First-principles data

| Crystal | Case | Theory | Remark | Energy relative to AbC AbA stacking [meV per unit cell] | Interlayer spacing between the facing atomic planes [Å] |
|---|---|---|---|---|---|
| parallel bilayer of H-WTe2 on ZrS2 in AbC CaC stacking | stacking listed bottom to top, anions in uppercase, layers strained to a common in-plane lattice constant | optB86b-vdW | not checked against measurements; rough, as the gap is nearly or fully closed; sensitive to the choice of valence shells | 90.29 | 3.743 |